With r²SCAN, we obtain for CsOsIrP<sub>2</sub> (I-4m2) a 400–700 nm absorption cross section per volume of a sphere in water in the small-particle limit of 12 μm²/μm³ and a 700–1350 nm absorption cross section per volume of a sphere in water in the small-particle limit of 4.0 μm²/μm³.
Calculations on Sr2Au7Ge (P-4m2) with r²SCAN yield a 400–700 nm absorption cross section per volume of a sphere in water in the small-particle limit of 29 μm²/μm³ and a 700–1350 nm absorption cross section per volume of a sphere in water in the small-particle limit of 5.5 μm²/μm³.
With r²SCAN, we obtain for InTa<sub>2</sub>S<sub>6</sub> (P-3m1) a 400–700 nm absorption cross section per volume of a sphere in water in the small-particle limit of 14 μm²/μm³ and a 700–1350 nm absorption cross section per volume of a sphere in water in the small-particle limit of 4.9 μm²/μm³.
With r²SCAN, we obtain for MgZrPtCu (F-43m) a 400–700 nm absorption cross section per volume of a sphere in water in the small-particle limit of 18 μm²/μm³ and a 700–1350 nm absorption cross section per volume of a sphere in water in the small-particle limit of 8.0 μm²/μm³.
With r²SCAN, we obtain for Ti3C (Immm) a 400–700 nm absorption cross section per volume of a sphere in water in the small-particle limit of 15 μm²/μm³ and a 700–1350 nm absorption cross section per volume of a sphere in water in the small-particle limit of 5.9 μm²/μm³.
Calculations on LaRuSn2 (P21/m) with r²SCAN yield a 400–700 nm absorption cross section per volume of a sphere in water in the small-particle limit of 14 μm²/μm³ and a 700–1350 nm absorption cross section per volume of a sphere in water in the small-particle limit of 6.0 μm²/μm³.
With r²SCAN, we obtain for Co<sub>2</sub>RhIr<sub>2</sub> (P-3m1) a 400–700 nm absorption cross section per volume of a sphere in water in the small-particle limit of 8.3 μm²/μm³ and a 700–1350 nm absorption cross section per volume of a sphere in water in the small-particle limit of 1.9 μm²/μm³.
With r²SCAN, we obtain for TbTl (Pm-3m) a 400–700 nm absorption cross section per volume of a sphere in water in the small-particle limit of 15 μm²/μm³ and a 700–1350 nm absorption cross section per volume of a sphere in water in the small-particle limit of 3.9 μm²/μm³.
With r²SCAN, we obtain for Sc<sub>2</sub>Zr<sub>2</sub>BiAs (I4mm) a 400–700 nm absorption cross section per volume of a sphere in water in the small-particle limit of 17 μm²/μm³ and a 700–1350 nm absorption cross section per volume of a sphere in water in the small-particle limit of 6.6 μm²/μm³.
Calculations on SrAg<sub>6</sub>Al<sub>2</sub> (P4/mmm) with r²SCAN yield a 400–700 nm absorption cross section per volume of a sphere in water in the small-particle limit of 28 μm²/μm³ and a 700–1350 nm absorption cross section per volume of a sphere in water in the small-particle limit of 3.3 μm²/μm³.
Calculations on Ca<sub>3</sub>In<sub>4</sub>Sn (Cmcm) with r²SCAN yield a 400–700 nm absorption cross section per volume of a sphere in water in the small-particle limit of 12 μm²/μm³ and a 700–1350 nm absorption cross section per volume of a sphere in water in the small-particle limit of 3.8 μm²/μm³.
Calculations on Ba2Au3Al4Sn (P-4m2) with r²SCAN yield a 400–700 nm absorption cross section per volume of a sphere in water in the small-particle limit of 19 μm²/μm³ and a 700–1350 nm absorption cross section per volume of a sphere in water in the small-particle limit of 5.8 μm²/μm³.
Calculations on Gd<sub>6</sub>FeBi<sub>2</sub> (P-62m) with r2SCAN+rVV10 yield a 400–700 nm absorption cross section per volume of a sphere in water in the small-particle limit of 14 μm²/μm³ and a 700–1350 nm absorption cross section per volume of a sphere in water in the small-particle limit of 6.0 μm²/μm³.
Calculations on Ni2PtSi (Fmmm) with r²SCAN yield a 400–700 nm absorption cross section per volume of a sphere in water in the small-particle limit of 14 μm²/μm³ and a 700–1350 nm absorption cross section per volume of a sphere in water in the small-particle limit of 3.0 μm²/μm³.
Calculations on Hf<sub>4</sub>Te<sub>5</sub>S (C2/m) with r2SCAN+rVV10 yield a 400–700 nm absorption cross section per volume of a sphere in water in the small-particle limit of 16 μm²/μm³ and a 700–1350 nm absorption cross section per volume of a sphere in water in the small-particle limit of 3.9 μm²/μm³.
Calculations on Ba<sub>2</sub>ZnSn (Fm-3m) with r²SCAN yield a 400–700 nm absorption cross section per volume of a sphere in water in the small-particle limit of 26 μm²/μm³ and a 700–1350 nm absorption cross section per volume of a sphere in water in the small-particle limit of 6.2 μm²/μm³.
Calculations on MnNiIr<sub>2</sub> (P4/mmm) with r²SCAN yield a 400–700 nm absorption cross section per volume of a sphere in water in the small-particle limit of 8.2 μm²/μm³ and a 700–1350 nm absorption cross section per volume of a sphere in water in the small-particle limit of 3.2 μm²/μm³.
Calculations on CaMg<sub>3</sub>Ag<sub>2</sub> (P6<sub>3</sub>/mmc) with r²SCAN yield a 400–700 nm absorption cross section per volume of a sphere in water in the small-particle limit of 16 μm²/μm³ and a 700–1350 nm absorption cross section per volume of a sphere in water in the small-particle limit of 3.5 μm²/μm³.
With r²SCAN, we obtain for BaPt2As2 (P21/m) a 400–700 nm absorption cross section per volume of a sphere in water in the small-particle limit of 21 μm²/μm³ and a 700–1350 nm absorption cross section per volume of a sphere in water in the small-particle limit of 7.7 μm²/μm³.
With r²SCAN, we obtain for MgHf<sub>5</sub>Zn<sub>6</sub> (Immm) a 400–700 nm absorption cross section per volume of a sphere in water in the small-particle limit of 13 μm²/μm³ and a 700–1350 nm absorption cross section per volume of a sphere in water in the small-particle limit of 4.5 μm²/μm³.
With r²SCAN, we obtain for Pd<sub>6</sub>PtSi (R-3) a 400–700 nm absorption cross section per volume of a sphere in water in the small-particle limit of 20 μm²/μm³ and a 700–1350 nm absorption cross section per volume of a sphere in water in the small-particle limit of 4.4 μm²/μm³.
With r²SCAN, we obtain for Ca<sub>2</sub>NiAl<sub>3</sub> (P6<sub>3</sub>/mmc) a 400–700 nm absorption cross section per volume of a sphere in water in the small-particle limit of 16 μm²/μm³ and a 700–1350 nm absorption cross section per volume of a sphere in water in the small-particle limit of 5.4 μm²/μm³.
With r²SCAN, we obtain for ScHfNi (Pnma) a 400–700 nm absorption cross section per volume of a sphere in water in the small-particle limit of 13 μm²/μm³ and a 700–1350 nm absorption cross section per volume of a sphere in water in the small-particle limit of 5.2 μm²/μm³.
Calculations on TaTe<sub>3</sub> (Cmcm) with r2SCAN+rVV10 yield a 400–700 nm absorption cross section per volume of a sphere in water in the small-particle limit of 10 μm²/μm³ and a 700–1350 nm absorption cross section per volume of a sphere in water in the small-particle limit of 6.1 μm²/μm³.
With r2SCAN+U, we obtain for BaYNiO<sub>4</sub> (I4mm) a 400–700 nm absorption cross section per volume of a sphere in water in the small-particle limit of 8.9 μm²/μm³ and a 700–1350 nm absorption cross section per volume of a sphere in water in the small-particle limit of 15 μm²/μm³.
Calculations on LaAu<sub>3</sub> (Fm-3m) with r²SCAN yield a 400–700 nm absorption cross section per volume of a sphere in water in the small-particle limit of 30 μm²/μm³ and a 700–1350 nm absorption cross section per volume of a sphere in water in the small-particle limit of 3.8 μm²/μm³.
With r²SCAN, we obtain for Sr<sub>3</sub>Cu<sub>2</sub>In<sub>4</sub> (C2/m) a 400–700 nm absorption cross section per volume of a sphere in water in the small-particle limit of 25 μm²/μm³ and a 700–1350 nm absorption cross section per volume of a sphere in water in the small-particle limit of 4.7 μm²/μm³.
With r²SCAN, we obtain for Sc<sub>2</sub>TaC<sub>3</sub> (C2/m) a 400–700 nm absorption cross section per volume of a sphere in water in the small-particle limit of 21 μm²/μm³ and a 700–1350 nm absorption cross section per volume of a sphere in water in the small-particle limit of 8.7 μm²/μm³.
Calculations on Nb<sub>4</sub>VRu<sub>5</sub> (P4/mmm) with r²SCAN yield a 400–700 nm absorption cross section per volume of a sphere in water in the small-particle limit of 7.5 μm²/μm³ and a 700–1350 nm absorption cross section per volume of a sphere in water in the small-particle limit of 4.2 μm²/μm³.
Calculations on Ir<sub>2</sub>SnGe (Pmmn) with r²SCAN yield a 400–700 nm absorption cross section per volume of a sphere in water in the small-particle limit of 17 μm²/μm³ and a 700–1350 nm absorption cross section per volume of a sphere in water in the small-particle limit of 5.9 μm²/μm³.
Calculations on CrMn2Zn (Fm-3m) with r²SCAN yield a 400–700 nm absorption cross section per volume of a sphere in water in the small-particle limit of 16 μm²/μm³ and a 700–1350 nm absorption cross section per volume of a sphere in water in the small-particle limit of 7.7 μm²/μm³.
With r²SCAN, we obtain for Lu (P6<sub>3</sub>/mmc) a 400–700 nm absorption cross section per volume of a sphere in water in the small-particle limit of 16 μm²/μm³ and a 700–1350 nm absorption cross section per volume of a sphere in water in the small-particle limit of 6.3 μm²/μm³.